| formula | symmetry | system | theory | result |
|---|---|---|---|---|
| CaZrRhAl | F-43m | - | PET-OMat-S (machine-learned potential) | atomic volume 18.6 A^3/atom |
| ZnPt2Ru | I-4m2 | - | PBEsol | θ_D from elastic constants 336.5 K |
| AlAuCa | P-62m | - | PET-MAD-S 1.6 (machine-learned potential) | heat of formation -0.70 eV/atom |
| In2Ga2Se3Te | Cm | - | SevenNet-0+D3(BJ) (machine-learned potential) | lowest Γ-point phonon frequency excluding acoustic modes (imaginary reported as negative) 29.00 cm^-1 |
| Pb4S2SeTe | P4mm | under uniaxial strain of +1.5% in the [100] direction | HSE06 | atomic volume 30.0 A^3/atom |
| Pt2HfSe5Te | Cm | - | r²SCAN+D3(BJ) | calculated minimum vertical band gap 0.700 eV |
| Ge3Pb3C2 | R3m | - | HSE03 | atomic volume 21.6 A^3/atom |
| CuEuGe3 | I4mm | - | vdW-DF2 | atomic volume 22.4 A^3/atom |